First-principles data

In2V4CN (P-3m1, no. 164), C-site P, 1 in 4; hybrid DFT (HSE06); density of states within about 0.4 eV of the Fermi level: 0.449 states/eV per atom
Mg2ZrSnO6 (R3), neutral Mg vacancy (site 2 of 2), 40-atom cell; DFT (PBEsol); net spin moment of the cell: 2 μB; largest spin moment on one atom: 0.248 μB
CoPt6In (Pmmm); DFT (PBEsol); density of states within about 0.4 eV of the Fermi level: 0.997 states/eV per atom; largest spin moment on one atom: 2.141 μB
CaMgAgGa (F-43m), Au substituting for Ag, 1 in 8; r2SCAN+SOC (remark: doubtful: it includes the strain energy of another functional's geometry); substitution energy: -0.87 eV
geikielite (MgTiO3) (R-3), (10-11) surface, 12.5 Å film; HISS; calculated smallest direct gap: 5.996 eV [experiment: bulk MgTiO3 (geikielite, R-3): band gap = 3.7 eV]
ZrGeO4 (I4_1/a, no. 88), Zr-site Co, 25% Co; AM05; net spin moment of the cell: 5 μB; largest spin moment on one atom: 3.033 μB
Ga8P7As (P3m1), Al substituting for Ga (site 6 of 8), 1 in 24; DFT (PBEsol); substitution energy: -0.31 eV
ZnNiIrSr (R3m, no. 160), (11-20) face, 6.3 Å film; HSEsol; calculated band gap: 0.00 eV
Co4WTa (P6_3mc, no. 186); EAM (force field); elastic constant C44: 55.54 GPa; Poisson's ratio (Hill average): 0.350; longitudinal speed of sound in a polycrystal: 4.823 km/s; transverse speed of sound in a polycrystal: 2.316 km/s; elastic Debye temperature: 330.3 K
Cu2NiIr (P4mm, no. 99), (110) face, 3.7 Å film; r2SCAN+rVV10; magnetic moment: 0.49 μB/atom
PbFCl-type CaHCl (P4/nmm, no. 129), Cl-site Br, 1 in 16; AM05 (remark: doubtful: it includes the strain energy of another functional's geometry); substitution energy: 0.56 eV
AlAgZr (Cmcm, no. 63), (001) face, 10.8 Å film; DFT (PBEsol); work function: 4.01 eV